We ran PBEsol ΔSCF on r2SCAN+rVV10 geometries on an N atom (in C10H29N5Ta; bonded to 2 C and Ta; N-C 1.45 to 1.46 Å, N-Ta 1.99 Å) of reacted Ta(NMe2)5 (split into C8H23N4Ta (on N and Si), H (on N) and C2H6N (on Si)) on bare (0001)-oriented β-Si3N4 surface (surface coverage 0.67 nm⁻²) (remark: not checked against measurements; the surface is metastable, as it has a lower form; other products may be lower) and found that its ΔBE(N 1s) referenced to N with 2 C neighbors and one Ta neighbor in gaseous Ta(NMe2)5, 5-atom average is 1.53 eV. When an N atom (in C4H13N2OTi; bonded to 2 C and Ti) of the adsorbed product of the step O-Ti(NMe2)3* + H2O → O-Ti(NMe2)2(OH)* + HNMe2 (earlier: Ti(NMe2)4 binds at O-H and loses NMe2 as HNMe2) on amorphous Ta2O5 with 4.7 OH per nm² (coverage 0.79 per nm²) is calculated with HSE06 ΔSCF on r2SCAN+rVV10 geometries (remark: not checked against measurements; one small patch, and a learned potential made the glass; the surface is metastable, as it has a lower form; the product may have lower forms), the ΔBE(N 1s) vs. N bonded to 2 C and Ti in Ti(NMe2)4(g) is 0.02 eV. When an N atom (in C6H16HfN2; bonded to 2 C and Hf; accepting an H bond from O) of the adsorbed product of the step O-H* + O-Hf(NEtMe)3* → (O)2Hf(NEtMe)2* + HNEtMe (earlier: Hf(NEtMe)4 binds at O-H and loses NEtMe as HNEtMe) on hydroxyl-covered monoclinic ZrO2(-111) with a bridging OH density of 4.5 × 10¹⁴ cm⁻² (surface coverage 0.75 nm⁻²) is calculated with r2SCAN ΔSCF on r2SCAN+rVV10 geometries (remark: not checked against measurements; the product may have lower forms), the binding-energy offset of the N 1s photoemission line from that of N bonded to one Hf and 2 C in Hf(NMeEt)4 gas is -0.54 eV, the initial-state component of the N 1s XPS chemical shift relative to nitrogen bonded to 2 C and Hf in gaseous tetrakis(ethylmethylamido)hafnium is 0.41 eV and the screening part of the N 1s CLS (ref. N bonded to 2 C and Hf in TEMAH gas) is -0.95 eV. When an N atom (bonded to 4 Ga at 1.94 to 1.96 Å; 3.2 Å from the defect's centre; 4.2 Å into the GaN from the interface at the Ga face (0001) of GaN) at an N vacancy (charge 0; spin moment 1 μB; 4.2 Å into the GaN from the interface at the Ga face (0001) of GaN) in a stack of pseudomorphic Al0.25Ga0.75N on GaN(0001) is calculated with PBEsol ΔSCF on HSE06 geometries (remark: atoms' shifts narrowly missed their lab check; one small model of the interface; the alloy is an ordered stand-in; the mean of any spin-split line), the N 1s core-level shift relative to the same atom in the defect-free structure is -0.13 eV. We ran PBEsol ΔSCF on r2SCAN+rVV10 geometries on an N atom (in C3H11AlN; bonded to 3 C and Al) of reacted AlH3(NMe3) (split into C3H11AlN (on Mo) and H (on Mo)) on bare Mo(110) (coverage 0.89 per nm²) (remark: not checked against measurements; other products may be lower; the hole is probably overscreened in this small cell) and found that its core-level N 1s binding-energy shift (relative to N bonded to 3 C and Al in gaseous AlH3(NMe3), after adding the adsorbate-free surface's work function) is 0.17 eV. We ran r2SCAN ΔSCF on r2SCAN+rVV10 geometries on an N atom (in a molecule with no bond to the surface; bonded to 3 C; one of 2 alike) of intact adsorbed 1,3-dimethylimidazol-2-ylidene on α-cristobalite SiO2(101) with OSiMe3 and OH coverages of 2.4 and 2.4 nm⁻² (surface coverage 0.61 nm⁻²) (remark: not checked against measurements; one of several forms of this termination) and found that its N 1s XPS shift relative to N bonded to 3 C in IMe vapor is 0.11 eV, its initial-state part of the N 1s shift (relative to N bonded to 3 C in gaseous IMe) is 0.97 eV and its final-state (screening) part of the N 1s shift (relative to N bonded to 3 C in gaseous IMe) is -0.86 eV. We ran r2SCAN ΔSCF on r2SCAN+rVV10 geometries on an N atom (bonded to 2 C and Hf, and to Ga of the surface; N-C 1.49 to 1.50 Å, N-Hf 2.22 Å, N-surface Ga 2.02 Å) of intact adsorbed Hf(NMe2)4 on bare (010)-oriented β-Ga2O3 surface (surface coverage 0.73 nm⁻²) (remark: not checked against measurements; the surface is metastable, as it has a lower form; partly dissociated, with a bond stretched by over 18%; a bond of the surface opens) and found that its N 1s XPS chemical shift vs. N bonded to 2 C and one Hf in gaseous tetrakis(dimethylamido)hafnium is 1.89 eV, its initial-state N 1s CLS vs N bonded to 2 C and Hf in Hf(NMe2)4(g) is 3.00 eV and its final-state contribution to the N 1s binding energy shift relative to N bonded to 2 C and Hf in gas-phase Hf(NMe2)4 is -1.11 eV. We ran HSE06 ΔSCF on r2SCAN+rVV10 geometries on an N atom (bonded to 2 C and Hf; one of 2 alike) of intact adsorbed Hf(NMe2)4 on hydroxylated monoclinic HfO2(001), with 7.6 bridging OH per nm² (coverage 0.95 per nm²) (remark: not checked against measurements; at best metastable, as a reacted form is lower) and found that its N 1s XPS chemical shift vs. N bonded to 2 C and one Hf in gaseous tetrakis(dimethylamido)hafnium is -0.28 eV. When an N atom (in a molecule with no bond to the surface; bonded to 3 C; accepting an H bond from O) of intact adsorbed NMe3 on Si(100)-(2×1), with one OH and one H on each dimer, and every OH on the same side of the row (coverage 0.85 per nm²) is calculated with PBEsol ΔSCF on r2SCAN+rVV10 geometries (remark: not checked against measurements; the surface is metastable, as it has a lower form), the core-level N 1s binding-energy shift (relative to N bonded to 3 C in gaseous NMe3) is -0.24 eV. When an N atom (in C4H13N2Si; bonded to 2 C and Si; accepting an H bond from O) of the adsorbed product of the step O-H* + SiH(NMe2)3 → O-SiH(NMe2)2* + HNMe2 on hydroxylated anatase TiO2(001) slab with 4.7 terminally bound OH per nm² of surface (surface coverage 0.78 nm⁻²) is calculated with r2SCAN ΔSCF on r2SCAN+rVV10 geometries (remark: not checked against measurements; the real surface's full reconstruction is left out; the product may have lower forms), the N 1s binding energy shift with respect to N bound to 2 C and one Si in gaseous tris(dimethylamino)silane is 0.61 eV, the initial-state contribution to the N 1s core-level shift relative to N bonded to 2 C and Si in gas-phase SiH(NMe2)3 is 1.77 eV and the ΔEFS(N 1s) relative to N bonded to 2 C and Si in gaseous SiH(NMe2)3 is -1.16 eV. When an N atom (bonded to 1 Si at 1.78 Å, 1 Al at 1.92 Å and 2 Ga at 1.99 to 2.07 Å; 0.0 Å from the defect's centre; 0.6 Å into the Al0.25Ga0.75N from the interface at the N face (000-1) of Al0.25Ga0.75N) at an N dangling bond (backed by two Ga and one Al) (charge +1; 0.6 Å into the Al0.25Ga0.75N from the interface at the N face (000-1) of Al0.25Ga0.75N) in a stack of Si3N4 on polar Al0.25Ga0.75N surfaces is calculated with r2SCAN ΔSCF on HSE06 geometries (remark: atoms' shifts narrowly missed their lab check; one small model of the interface; the defect has rebonded away from its first site), the N 1s XPS chemical shift relative to the average binding energy inside defect-free Al0.25Ga0.75N is 1.03 eV. When an N atom (bonded to 2 C and Zr; accepting an H bond from O; one of 4 alike) of intact adsorbed Zr(NMe2)4 on OH-covered 4H-SiC (0001) face (one OH per topmost silicon atom) (surface coverage 1.02 nm⁻²) is calculated with HSE06 ΔSCF on r2SCAN+rVV10 geometries (remark: not checked against measurements; an idealized termination; at best metastable, as a reacted form is lower), the N 1s XPS chemical shift referenced to nitrogen bonded to 2 C and Zr in gaseous tetrakis(dimethylamido)zirconium(IV) is -0.18 eV.